First-principles data

Ir5MnSn6 (P-62m) (near configuration) was studied in LDA (remark: doubtful: it includes the strain energy of another functional's geometry), where its interaction energy of the pair (negative for attraction) equals 0.359 eV.